Computed values

| Compound | Symmetry | Functional | Result |
|---|---|---|---|
| Li$_2$HfN$_2$ | P-3m1 | r²SCANh | calculated band gap 2.94 eV |
| SrMgZr$_7$O$_{16}$ | P1 | DFT (LDA) | density 5.54 g/cm³; energy above competing phases 70 meV/atom |